Computed values

compound, system, method, remark, Q_Bader of Mo (ground state) [e], "net Bader charge of the core-ionized molybdenum atom, core-hole charge included [e]"
clean Mo(110), "surface Mo atom (bonded to 10 Mo, and to N of the adsorbate; 0.1 Å above the adsorbate-free surface's top heavy atom; one of 2 alike) beside the adsorbed product of the step SiH3(NiPr2) → SiH3* + NiPr2*, adsorption density 0.89 nm⁻²", r²SCAN on r²SCAN+rVV10 geometries, the product may have lower forms, 0.26, -0.18